sodium barium phosphide Na4Ba3P4 (space group Immm, orthorhombic) / r²SCAN+rVV10 / EFG Vzz (Na) 0.47 ×10²¹ V/m² / sodium electric field gradient (EFG) asymmetry parameter 0.97 / magnitude of the Na quadrupole coupling constant 1.19 MHz / highest Na NQR frequency 0.679 MHz
Sc2CoCuIn4 (space group Amm2) / r2SCAN / EFG Vzz (Co) 3.40 ×10²¹ V/m² / cobalt electric field gradient (EFG) asymmetry parameter 0.07 / magnitude of the Co quadrupole coupling constant 34.6 MHz / highest Co NQR frequency 7.40 MHz / EFG Vzz (Cu) 2.64 ×10²¹ V/m² / copper electric field gradient (EFG) asymmetry parameter 0.53